We ran HSE06 on CuAuZnGeS<sub>4</sub> (I-4, no. 82) and found that its formation energy is -0.44 eV per atom. When SrZn2InSi (I4mm) is calculated with OFR2 (remark: doubtful: it includes the strain energy of another functional's geometry), the formation energy is -0.32 eV per atom. When Ta<sub>3</sub>Mn<sub>3</sub>Ir<sub>3</sub>AlTl<sub>2</sub> (Imm2, no. 44) is calculated with SevenNet-0 (machine-learned potential), the formation energy is -0.16 eV per atom. We ran r2SCAN on Cd<sub>3</sub>Sn<sub>3</sub>Se<sub>2</sub>Te<sub>4</sub> (C2/m, no. 12) and found that its formation energy is -0.38 eV per atom. We ran SG4 on Pt<sub>2</sub>B (Pnnm, no. 58) and found that its formation energy is -0.24 eV per atom. When La<sub>2</sub>YScO<sub>6</sub> (P-6m2, no. 187) is calculated with HSE06, the formation energy is -3.40 eV per atom. When SrPtAs (P-6m2, no. 187) is calculated with SCAN, the formation energy is -1.23 eV per atom. When WTi<sub>4</sub> (C2/m, no. 12) is calculated with r2SCAN+SOC, the formation energy is 0.03 eV per atom. We ran r2SCAN on SrMn<sub>2</sub>Sb<sub>2</sub> (P-3m1, no. 164) (remark: not the ground state; doubtful: it relaxed to a cell whose proportions differ from the given one's by over 8%) and found that its formation energy is -0.60 eV per atom. We ran HSE06 on RhAlCu6 (P4/mmm) (remark: doubtful: it includes the strain energy of another functional's geometry) and found that its formation energy is -0.11 eV per atom. We ran LDA on Ti<sub>4</sub>AlC<sub>2</sub>S (P-6m2, no. 187) and found that its formation energy is -1.11 eV per atom. We ran rVV10 on NbTiPtSe<sub>6</sub> (P3m1, no. 156) and found that its formation energy is -0.72 eV per atom. When NaMgIrH<sub>6</sub> (F-43m, no. 216) is calculated with RPA@r2SCAN, the formation energy is -0.37 eV per atom. When SrMg2Zn2 (C2/m) is calculated with LAK (remark: doubtful: it includes the strain energy of another functional's geometry), the formation energy is -0.11 eV per atom. We ran optB86b-vdW on K<sub>2</sub>PbSnBi<sub>2</sub> (P3m1, no. 156) and found that its formation energy is -0.27 eV per atom. When Au2SiSe3 (Cmc21) is calculated with MS2 (remark: doubtful: it includes the strain energy of another functional's geometry), the formation energy is -0.12 eV per atom. We ran HSE06 on MoPt5 (P-62m) and found that its formation energy is -0.20 eV per atom. We ran PBEsol on La2Zn4AlGa3 (C222) and found that its formation energy is -0.49 eV per atom. When Zr<sub>3</sub>InN (Pm-3m, no. 221) is calculated with MS-B86bl, the formation energy is -0.86 eV per atom. Experimentally, InSe (phase not stated) has a formation enthalpy of -118 kJ/mol (powder, 298.15 K, uncertainty 13 kJ/mol, auxiliary data not documented, oxygen combustion calorimetry). We ran r2SCAN on rocksalt InSe (Fm-3m, no. 225) and found that its formation energy is -0.54 eV per atom. We ran mBEEF on RhAlCl6 (C2) (remark: doubtful: it includes the strain energy of another functional's geometry) and found that its formation energy is -1.32 eV per atom. When VZn3Cu2 (P4/mmm) is calculated with r2SCAN, the formation energy is -0.08 eV per atom. When Fe<sub>2</sub>Co<sub>2</sub>PtNi (P4/mmm, no. 123) is calculated with LDA (remark: doubtful: it includes the strain energy of another functional's geometry), the formation energy is 0.09 eV per atom. When Fr<sub>3</sub>CsPt<sub>2</sub>H<sub>4</sub> (Amm2, no. 38) is calculated with r2SCAN, the formation energy is -0.35 eV per atom.